Simulation summary

MoReS₄ (Pmma), neutral point defect Mo_Re, 24-atom supercell, elemental reference states by PBE+D3(BJ) => formation energy -1.82 eV
hexagonal-diamond Ge (P63/mmc), neutral Ge vacancy, 36-atom cell, from the pure elements by optB86b-vdW (remark: doubtful: it includes the strain energy of another functional's geometry) => formation energy 1.46 eV; vs lab value: Ge (Fd-3m): vacancy formation energy = 192.9 kJ/mol
FePd (P63/mmc), neutral Pd vacancy, 36-atom cell, Fe-rich by DFT (LDA) (remark: doubtful: it includes the strain energy of another functional's geometry) => formation energy 2.52 eV
cubic SrTiO3 (Pm-3m), neutral Sr vacancy, 40-atom cell, from the pure elements by optB86b-vdW (remark: doubtful: it includes the strain energy of another functional's geometry) => formation energy 8.98 eV